{"formula": "AlAu", "sg": "P21/m, #11", "case": "N at a vacancy of Au near Au on Al's site, replacing one 2e Al atom whose nearest neighbor is Au at 2.61 Å, cell with β = 92°", "xc": "r2SCAN meta-GGA", "remark": "may depend on the cell's size", "off-site displacement of N relative to the nearest Au site of the defect-free lattice [Å]": 1.10}